InAlS₂ (indium aluminum sulfide) (C2/m) by SevenNet-0 (machine-learned potential) → GH 7.41 GPa, isotropic Young's modulus in the Voigt–Reuss–Hill (VRH) scheme 18.57 GPa, ν_VRH 0.252, polycrystalline P-wave velocity 2.685 km/s, transverse sound velocity vt of the polycrystalline aggregate 1.545 km/s, Debye temperature ΘD from the average sound velocity 169.2 K